- ScZrGe₄ (Amm2): r²SCAN ΔEf -0.6 eV/atom
- Cu₂ZrTe₃ (C2/m): r²SCAN+D3(BJ) ΔEf -0.6 eV/atom
- SrAuSi (P-3m1), Ba substituting for Sr, 1 in 18: vdW-DF3-opt2 near-Fermi-level density of states (DOS, window half-width ≈ 0.4 eV) 0.632 states/eV per atom
- LaRuPd₂Al₄ (R3̄m), neutral aluminum-on-lanthanum antisite, 32-site supercell, all Δμ = 0 relative to the elemental phases: PET-OMat-S (machine-learned potential) defect formation energy 2.9 eV
- AuBe5-type UNi₅, palladium-on-nickel substitution (16-fold site), 1-in-20 replacement: GGA-PBEsol a 6.697 angstrom, average distance from the impurity site to the 16 nearest atoms 2.827 angstrom, lattice volume change on a per-atom basis 1.135 %
- BaSr (P63/mmc), neutral Ba vacancy, 36-atom cell: HSE near-Fermi-level density of states (DOS, window half-width ≈ 0.4 eV) 1.262 states/eV per atom
- L12 PtNi₃: r²SCAN+rVV10 total spin magnetic moment of the cell 22.76 μB, highest spin magnetic moment among all atomic sites 0.874 μB
- Ta₅Al₃ (Fmmm): GGA-PBEsol near-Fermi-level density of states (DOS, window half-width ≈ 0.4 eV) 0.516 states/eV per atom